Computed values

A vacancy of W next to interstitial H in 2H-WSe2 (P63/mmc) (2H polytype, at the measured lattice, charge +1, atom: Se with 1 H at 1.49 Å and 2 W at 2.56 Å, 1.5 Å from the defect) was studied in HSE06 ΔSCF on r²SCAN geometries (remark: such values missed their lab check, which had only other elements; the ground state's spin is unsure), where its core-level Se 3d binding-energy shift (relative to the perfect crystal) equals 0.96 eV. Within PBEsol ΔSCF on r²SCAN geometries, Bi on Si's site next to Se on Si's site in diamond cubic Si (Fd-3m) (charge +1, atom: Se with 3 Si at 2.41 Å and 1 Bi at 3.21 Å, part of the defect) (remark: such values missed their lab check, which had only other elements; one k-point can split like atoms by about 0.3 eV; less sure, as charge may have moved towards the hole) is found to have a core-level Se 3d binding-energy shift (relative to Se on Si's site at charge 0) of 0.10 eV. The In-vacancy pair (InZn–VZn) in cubic ZnSe (charge -1, atom: Se with 2 Zn at 2.42 Å and 1 In at 2.53 Å, 2.2 Å from the defect) was studied in r²SCAN ΔSCF (remark: such values missed their lab check, which had only other elements), where its core-level Se 3d binding-energy shift (relative to the perfect crystal) equals -0.58 eV, its initial-state part of the Se 3d shift (relative to the perfect crystal) equals -0.52 eV and its final-state (screening) part of the Se 3d shift (relative to the perfect crystal) equals -0.06 eV. Se on As's site next to Si on As's site in zinc-blende GaAs (F-43m) (charge 0, atom: Se with 4 Ga at 2.54 to 2.60 Å, part of the defect) was studied in PBEsol ΔSCF on r²SCAN geometries (remark: such values missed their lab check, which had only other elements; one k-point can split like atoms by about 0.3 eV), where its core-level Se 3d binding-energy shift (relative to Se on As's site at charge +1) equals -0.27 eV.